Computed values

According to MACE-MPA-0 (machine-learned potential), Mn4HgS4Te (Cm) has an E_f of -0.40 eV per atom.
At the GGA-PBEsol level, Fe5Co2Ni5 (C2/m, #12) shows an E_f of -0.01 eV per atom.
According to PET-OMat-S (machine-learned potential), RhCu11 (C2/m, #12) has an E_f of 0.00 eV per atom.
According to GGA-PBEsol, Mn2Fe3Al (P4/mmm, #123) has an E_f of -0.09 eV per atom.